According to PBEsol, interstitial Mn diffusion in CuAu-type In₀.₅Ga₀.₅As (an ordered alloy, path: the lowest for long-range travel within one plane, charge +2) (remark: not checked against measurements) has a lowest principal component of the activation elastic dipole tensor, transition state minus the orientation average of the ground state (positive if the crystal expands) of 0.5 eV, an intermediate principal component of the activation elastic dipole, saddle point minus orientation-averaged ground state (positive if it expands the crystal) of 1.0 eV and a largest principal value of the saddle-point elastic dipole tensor relative to the orientationally averaged ground-state dipole tensor (positive for lattice expansion) of 2.5 eV.
At the rev-vdW-DF2 level, Ti(HBr)(NH)Br₂* on N/Ti-terminated TiN(100) (remark: some starts fell apart, so it may be short-lived) shows a d_min(Ti–N), adsorbate Ti to surface N of 1.97 Å, a shortest Ti-Ti bond length at the adsorbate/surface interface of 2.80 Å, a d_min(Br–Ti), adsorbate Br to surface Ti of 2.76 Å, a d_min(N–Ti), adsorbate N to surface Ti of 2.05 Å, a longest Ti-Br bond length in the adsorbate of 2.96 Å and a d_Br–H of the adsorbed species of 1.57 Å.
According to r²SCAN+rVV10, the band of the Si-Cl stretch of Cl bonded to Si (mixed with the antisymmetric Si-C stretch of C bonded to four Si; skeletal bend at C bonded to four Si; the higher in wavenumber of 2 such; one mode per cell) at the reacting site after the step SiH2Cl2(g) → SiH2Cl* + Cl* (at the two atoms of one dimer (bare Si and bare C)) on Si (001) (2×1 phase, H-capped elsewhere) (cell area 2.4 nm²) (remark: not checked against measurements; this method's intensities are noisy on Si and Ge, and weak ones by twofold or more; the product may have lower forms) has an IR band intensity per simulation cell (electric field along the surface normal) of 36 km/mol.
At the rev-vdW-DF2 level, transfer of the cyclic CCHCHCHCH ligand from adsorbed Ir(cyclo[CCHCHCHCH])(CO)₂ to the Ir(211) surface, giving Ir(CO)₂* and cyclo[CCHCHCHCH]* (remark: this method puts whole depositions too far uphill) shows an energy change of the surface reaction, each species adsorbed on its own of 0.06 eV.
According to ωB97M-V//ωB97X-D3(BJ), the unimolecular decomposition of CoF₄(g) to CoF₃(g) and F(g) (remark: not checked against measurements) has a bond strength (BDE, 0 K) of 1.51 eV.
According to PBE0-D3(BJ)/SMD//B3LYP-D4, the reaction of Si(OH)₃-NH₂ (Si3N4 cluster model) with two HF in water to break the Si–N bond (with 3 extra water molecules treated explicitly, 1 mol L⁻¹ preassembled etchant, via an associative pathway) (remark: this method missed its lab check; the change with temperature is unreliable; ωB97M-V's Si-N barriers are far below those from measured etch rates) has a log10 of the Eyring rate constant per bond (s⁻¹) at 80 °C and 1 M preassociated etchant of 10.3.
According to HSE06, Cl substituting for C (ClC) in 4H-silicon carbide (h configuration on the C sublattice, M(q = +3) = 0 μ_B, M(q = +2) = 1 μ_B, with the q = +3 state metastable) has a (+3/+2) level relative to the valence band maximum of 1.80 eV and a (+3/+2) level's depth below the conduction band minimum of 1.34 eV.
At the HSE06 (partly with r²SCAN force constants) + T-matrix and Boltzmann transport level, Zr substituting for In (ZrIn) in c-indium oxide (1 × 10²⁰ cm⁻³ defects in the +1 charge state on C2 indium sites, excluding phonon scattering by free carriers) (remark: the same calculation in r2SCAN missed its lab check on dopants that give free carriers; the defect's scattering is probably a little low) shows an average rate of phonon scattering by defects at 0.5 THz from bond-stiffness changes alone of 0.0025 ns⁻¹, an average rate of phonon scattering by defects at 1 THz from bond-stiffness changes alone of 0.046 ns⁻¹, an average rate of phonon scattering by defects at 1.5 THz from bond-stiffness changes alone of 0.27 ns⁻¹, an average rate of phonon scattering by defects at 2 THz from bond-stiffness changes alone of 1.0 ns⁻¹, an average rate of phonon scattering by defects at 3 THz from bond-stiffness changes alone of 9.8 ns⁻¹ and an average rate of phonon scattering by defects at 4 THz from bond-stiffness changes alone of 15 ns⁻¹.
At the LC-ωPBE level, a near-interface As dangling-bond trap with Al, Ga and In back bonds (one of each) for Al₂O₃ on As-terminated In₀.₅Ga₀.₅As(001) (1.1 Å into the In0.5Ga0.5As from interface 1, the upper As-terminated (001) face of In0.5Ga0.5As against Al2O3, total charge 0, reaction: among the atoms of As• + HF, a step that breaks F-H and forms As-H) (remark: one path at one site in one model; not checked against measurements) shows a total-energy change from initial to final state of -0.95 eV.
According to RPBE//rev-vdW-DF2, P-P bond scission in adsorbed P2 to give 2 P* on Mo(321) (remark: no saddle, as the path falls straight to the products) has a proposed-path barrier height above the adsorbed initial state of 0.14 eV.
According to transition-state theory on r²SCAN+rVV10, the reaction SnCl4 → SnCl3* + Cl* on dehydrated amorphous SiO₂ with 1.4 free OH groups per nm² and strained, exposed Si atoms (1.45 nm² slab cell, gas phase at 10 Pa) (remark: this method missed its lab check on sticking probabilities; an unconfirmed saddle; one patch of a glass that a learned potential made; the product can fall back, so it assumes a further step that takes 1 s; the slab has a lower form; with estimated vibrations) has a log₁₀ of the net reaction rate per surface site (s⁻¹) at 150 °C, side reactions ignored of 1.4, a log₁₀ of the net reaction rate per surface site (s⁻¹) at 250 °C, side reactions ignored of -1.2, a log₁₀ of the net reaction rate per surface site (s⁻¹) at 350 °C, side reactions ignored of -3.1 and a log₁₀ of the net reaction rate per surface site (s⁻¹) at 450 °C, side reactions ignored of -4.4.
According to ωB97X-D3(BJ), gaseous SeH(OEt) (name: ethoxohydridoselenium) has a Se–H distance (center to ligand) of 1.474 Å, a selenium–oxygen distance of 1.788 Å and a H–Se–O interatomic angle of 97 degrees.